Within DFT (r2SCAN), the (001) intermetallic FeIr2 surface (space group C2/m, #12) (12.1 Å thick layer) (remark: not the ground state) is found to have a mean distance to the nearest neighbour of 2.605 Å, a distance between the film's outermost nuclei of 10.48 Å and a shortest distance between two atoms of 2.570 Å.
Within DFT (r2SCAN), the (100) intermetallic Ni2AgSn surface (space group Ama2, #40) (8.8 Å thick layer) is found to have a mean distance to the nearest neighbour of 2.561 Å, a distance between the film's outermost nuclei of 7.290 Å and a shortest distance between two atoms of 2.447 Å.
Within DFT (r2SCAN), the (100) surface of barium gallium bismuth oxide Ba7GaBi2O2 (space group I4/mmm, #139) (7.9 Å thick layer) is found to have a mean distance to the nearest neighbour of 2.955 Å, a distance between the film's outermost nuclei of 5.732 Å and a shortest distance between two atoms of 2.591 Å.
The (001) surface of potassium sodium niobium selenide K2NaNbSe4 (space group I-42m, #121) (10.9 Å thick layer) was studied in hybrid DFT (HSE06), where its mean distance to the nearest neighbour equals 2.689 Å, its distance between the film's outermost nuclei equals 10.20 Å and its shortest distance between two atoms equals 2.380 Å.
the (100) intermetallic Pt3Cu4 surface (space group I4/mmm, #139) (6.8 Å thick layer) was studied in DFT (r2SCAN), where its mean distance to the nearest neighbour equals 2.495 Å, its distance between the film's outermost nuclei equals 5.827 Å and its shortest distance between two atoms equals 2.401 Å.
the (100) intermetallic MnPt2Cu6 surface (space group C2/m, #12) (15.8 Å thick layer) was studied in DFT-PBEsol (remark: not the ground state), where its mean distance to the nearest neighbour equals 2.524 Å, its distance between the film's outermost nuclei equals 14.97 Å and its shortest distance between two atoms equals 2.494 Å.
the (100) Cs2GeI4 surface (space group I4/mmm, #139) (8.7 Å thick layer) was studied in hybrid DFT (HSE06), where its mean distance to the nearest neighbour equals 3.228 Å, its distance between the film's outermost nuclei equals 6.348 Å and its shortest distance between two atoms equals 2.818 Å.
Within DFT (r2SCAN), the (10-10) Hf6GeAs2 surface (space group P-62m, #189) (12.4 Å thick layer) is found to have a mean distance to the nearest neighbour of 2.737 Å, a distance between the film's outermost nuclei of 10.88 Å and a shortest distance between two atoms of 2.659 Å.
The (001) surface of zirconium cobalt germanide Zr3CoGe2 (space group Pnma, #62) (15.6 Å thick layer) was studied in DFT (r2SCAN), where its mean distance to the nearest neighbour equals 2.537 Å, its distance between the film's outermost nuclei equals 14.42 Å and its shortest distance between two atoms equals 2.332 Å.
The (100) surface of gadolinium ruthenium silicide GdRuSi (space group P4/nmm, #129) (8.3 Å thick layer) was studied in DFT-PBEsol, where its mean distance to the nearest neighbour equals 2.539 Å, its distance between the film's outermost nuclei equals 6.425 Å and its shortest distance between two atoms equals 2.384 Å.
The (110) surface of indium telluride In3Te (space group P4/mmm, #123) (8.3 Å thick layer) was studied in DFT (r2SCAN), where its mean distance to the nearest neighbour equals 3.305 Å, its distance between the film's outermost nuclei equals 5.958 Å and its shortest distance between two atoms equals 3.281 Å.
The (010) surface of strontium scandium oxide Sr2Sc2O5 (space group C2/m, #12) (6.2 Å thick layer) was studied in hybrid DFT (HSE06), where its mean distance to the nearest neighbour equals 2.061 Å, its distance between the film's outermost nuclei equals 4.185 Å and its shortest distance between two atoms equals 1.891 Å.
the (10-11) intermetallic Ag3Cu2 surface (space group R-3m, #166) (12.0 Å thick layer) was studied in DFT (r2SCAN), where its mean distance to the nearest neighbour equals 2.592 Å, its distance between the film's outermost nuclei equals 11.65 Å and its shortest distance between two atoms equals 2.395 Å.
The (001) surface of SrIrSi (space group P213) (6.4 Å film) was studied in DFT (r2SCAN), where its mean distance to the nearest neighbour equals 2.509 Å, its distance between the film's outermost nuclei equals 5.338 Å and its shortest distance between two atoms equals 2.227 Å.
the (010) Ag2HgSnS3Te surface (space group Cm, #8) (8.2 Å thick layer) was studied in hybrid DFT (HSE06), where its mean distance to the nearest neighbour equals 2.448 Å, its distance between the film's outermost nuclei equals 8.240 Å and its shortest distance between two atoms equals 2.337 Å.
Within hybrid DFT (HSE06), the (11-20) surface of Al5As2Sb3 (space group R3m) (8.4 Å film) is found to have a mean distance to the nearest neighbour of 2.543 Å, a distance between the film's outermost nuclei of 7.229 Å and a shortest distance between two atoms of 2.420 Å.
The (110) surface of Mg3Sc4Al (space group P4/mmm) (9.9 Å film) was studied in DFT (r2SCAN), where its mean distance to the nearest neighbour equals 3.016 Å, its distance between the film's outermost nuclei equals 7.767 Å and its shortest distance between two atoms equals 2.912 Å.
Within DFT-PBEsol, a (010) slab of intermetallic La3In2 (roughly 7 Å in thickness, outermost In sites occupied by Pb) is found to have a mean distance to the nearest neighbour of 3.086 Å, a height between the outermost atoms of 6.780 Å and a distance from a replaced site to the nearest atom of the rest of the film of 2.973 Å.
Within DFT (r2SCAN), the (110) intermetallic Ta3W4Cr surface (space group P4/mmm, #123) (11.1 Å thick layer) is found to have a mean distance to the nearest neighbour of 2.668 Å, a distance between the film's outermost nuclei of 9.082 Å and a shortest distance between two atoms of 2.461 Å.
the (10-10) intermetallic EuCdSn surface (space group P63mc, #186) (12.7 Å thick layer) was studied in DFT-PBEsol, where its mean distance to the nearest neighbour equals 3.030 Å, its distance between the film's outermost nuclei equals 11.51 Å and its shortest distance between two atoms equals 2.876 Å.
Within DFT-PBEsol, the (100) surface of rhodium nickel germanide Rh4Ni3Ge (space group I4/mmm, #139) (3.8 Å thick layer) is found to have a mean distance to the nearest neighbour of 2.450 Å, a distance between the film's outermost nuclei of 2.301 Å and a shortest distance between two atoms of 2.392 Å.
A two-dimensional (2D) nanosheet of copper hafnium selenide Cu2HfSe3 (space group P21/m, #11) (2 monolayers) was studied in r2SCAN+D3(BJ), where its mean distance to the nearest neighbour equals 2.462 Å, its height between the outermost atoms equals 9.651 Å and its mean spacing of the layers equals 6.237 Å.
the (110) intermetallic VNi5 surface (space group C2/m, #12) (9.4 Å thick layer) was studied in DFT (r2SCAN), where its mean distance to the nearest neighbour equals 2.403 Å, its distance between the film's outermost nuclei equals 8.189 Å and its shortest distance between two atoms equals 2.368 Å.
Within DFT (r2SCAN), the (100) Zr3SiO surface (space group Cmcm, #63) (3.5 Å thick layer) is found to have a mean distance to the nearest neighbour of 2.235 Å, a distance between the film's outermost nuclei of 2.396 Å and a shortest distance between two atoms of 2.076 Å.
Within DFT-PBEsol, a (010) slab of intermetallic CsRbTlBi (slab thickness of about 9 Å, indexed in the ordered cell, Rb atoms nearest the surface replaced with K) is found to have a mean distance to the nearest neighbour of 3.338 Å, a height between the outermost atoms of 8.099 Å and a distance from a replaced site to the nearest atom of the rest of the film of 3.370 Å.
The (001) surface of Hf2IrPd (space group Cmcm) (8.6 Å film) was studied in DFT (r2SCAN), where its mean distance to the nearest neighbour equals 2.673 Å, its distance between the film's outermost nuclei equals 6.693 Å and its shortest distance between two atoms equals 2.614 Å.
Within r2SCAN+D3(BJ), a two-dimensional (2D) nanosheet of palladium niobium sulfide PdNb2S6 (space group C2/m, #12) (1 monolayer) is found to have a mean distance to the nearest neighbour of 2.399 Å, a height between the outermost atoms of 3.639 Å, a lattice constant a of 3.273 Å and a lattice constant b of 18.15 Å.
Within hybrid DFT (HSE06), the (010) LaBrI2 surface (space group P21/m, #11) (11.4 Å thick layer) is found to have a mean distance to the nearest neighbour of 3.134 Å, a distance between the film's outermost nuclei of 9.915 Å and a shortest distance between two atoms of 2.930 Å.
the (010) intermetallic Mg2ScSn3 surface (space group Cmmm, #65) (7.1 Å thick layer) was studied in DFT (r2SCAN), where its mean distance to the nearest neighbour equals 3.089 Å, its distance between the film's outermost nuclei equals 4.798 Å and its shortest distance between two atoms equals 3.089 Å.
Within DFT (r2SCAN), the (110) intermetallic V5Mo surface (space group C2/m, #12) (11.0 Å thick layer) is found to have a mean distance to the nearest neighbour of 2.465 Å, a distance between the film's outermost nuclei of 9.470 Å and a shortest distance between two atoms of 2.352 Å.
A (001) slab of intermetallic MgScNi (slab thickness of about 8 Å, indexed in the ordered cell, Mg atoms nearest the surface replaced with In) was studied in DFT-PBEsol, where its mean distance to the nearest neighbour equals 2.543 Å, its height between the outermost atoms equals 5.690 Å and its distance from a replaced site to the nearest atom of the rest of the film equals 2.669 Å.
the (10-10) intermetallic CoAuSn4 surface (space group R-3m, #166) (7.7 Å thick layer) was studied in DFT (r2SCAN), where its mean distance to the nearest neighbour equals 2.622 Å, its distance between the film's outermost nuclei equals 6.886 Å and its shortest distance between two atoms equals 2.481 Å.